clean W(110), surface W atom (bonded to 10 W, and to Al of the adsorbate; level with the adsorbate-free surface's top heavy atom; one of 2 alike) beside reacted AlCl3 (split into AlCl (on W) and 2 × Cl (on W)), surface coverage 0.88 nm⁻²; r²SCAN+rVV10 (remark: other products may be lower); d_min(W–W) 2.65 Å; largest bonded W–W distance 3.27 Å; bond length between surface W and adsorbate Al 2.57 Å